{"formula": "3-monolayer-thick WSe2 film stacked AbA/BcB/AbA", "case": "sites lettered from the bottom, anions in capitals, in an applied vertical field D/ε0, positive upward, atoms held fixed", "xc": "rev-vdW-DF2", "remark": "not checked against measurements", "calculated band gap at -2 V/nm [eV]": 1.075, "calculated band gap at -1 V/nm [eV]": 1.146, "calculated band gap at -0.4 V/nm [eV]": 1.168, "calculated band gap at 0 V/nm [eV]": 1.172, "calculated band gap at 0.4 V/nm [eV]": 1.168, "calculated band gap at 1 V/nm [eV]": 1.146}